Au5Ag3Se4 (P1, No. 1) by GGA-PBEsol → ΔEf 0.0 eV atom⁻¹
MoHCl2 (Cmcm, No. 63) by r2SCAN+U+rVV10 → density ρ 3.33 g/cc
Ga3Ag2Cl13 (Cm, No. 8) by r2SCAN+rVV10 → decomposition energy (negative if stable) 19 meV atom⁻¹
AuBaSeF (Cmme, No. 67) by r2SCAN+rVV10 → magnetization M 0.0 μB/atom
CdCsSb (P-6m2, No. 187) by HSEsol → decomposition energy (negative if stable) 19 meV atom⁻¹
PbSeO3 (lead selenite) (Pc, No. 7) by GGA-PBE → density ρ 6.41 g/cc, decomposition energy (negative if stable) 16 meV atom⁻¹, cohesive energy (E_coh) 4.01 eV atom⁻¹; vs experimental value: PbSeO3 (molybdomenite, P21/m): density = 7.07 g/cm³ (synthetic)
FeTiF6 (R-3) by r2SCAN+rVV10 → density ρ 3.62 g/cc, decomposition energy (negative if stable) -57 meV atom⁻¹, cohesive energy (E_coh) 5.13 eV atom⁻¹
Ru3ScB2 (P6/mmm, No. 191) by r²SCAN → magnetization M 0.0 μB/atom
Os2LuGe2 (I4/mmm, No. 139) by r²SCAN → atomic volume 17 Å^3/atom
Al2NiSiO6 (R3, No. 146) by r2SCAN+U → magnetization M 0.0 μB/atom
GaCuSc (Imm2, No. 44) by r²SCAN → atomic volume 16 Å^3/atom
spinel CoFe2O4 (Fd-3m), transition: Curie by r2SCAN+U fit to orders, Monte Carlo → TC (energy-mapping method) 274 K; vs experimental value: Curie temperature = 793 K
VTiCs2Cl6 (P-3m1, No. 164) by r2SCAN+U → density ρ 3.32 g/cc, decomposition energy (negative if stable) 12 meV atom⁻¹
FeLi2Br4 (Cmmm, No. 65) by r²SCAN → ΔEf -1.3 eV atom⁻¹
RbMn2CuAs2 (P4/nmm) by r2SCAN+rVV10 → maximum local moment m_max 3.98 Bohr magnetons, magnetization 0.00 T, FM stabilisation energy against the most favourable competing order -380 meV per magnetic atom
MnPd2O6 (Pm) by r2SCAN+U → density ρ 6.14 g/cc, decomposition energy (negative if stable) 27 meV atom⁻¹